Calculated properties

Compound	Space group	Theory	Volume [Å³/atom]
C9H13NO4	P2_1	r2SCAN+rVV10	9